DFT results

RPBE//rev-vdW-DF2 run on the reaction Ru(EtCp)(dmpd)* → Ru(CH3C(CH)CHC(CH2)CH3)(EtCp)* + H* on Ru(10-15), dmpd: 2,4-dimethylpentadienyl finished: energy barrier for the surface reaction from the adsorbed initial state = 0.37 eV, transition-state energy relative to the gas-phase reactant = -1.17 eV
RPBE//rev-vdW-DF2 run on dissociation of adsorbed CH₃CCH into adsorbed CH₂CCH and H on Mo(110) finished: energy barrier for the surface reaction from the adsorbed initial state = 0.77 eV, transition-state energy relative to the gas-phase reactant = -2.32 eV